| crystal | system | theory | shortest H-Ti distance from the solute [Å] | shortest H-Si distance from the solute [Å] | Bader charge of the H solute [e] | Voronoi volume of the H solute [Å³] |
|---|---|---|---|---|---|---|
| (131) twin boundary of C54 TiSi2 with an interstitial H atom | most stable site, one solute atom per 0.73 nm², with a the shortest axis and c the longest | DFT-r2SCAN | 1.87 | 2.03 | -0.54 | 8.3 |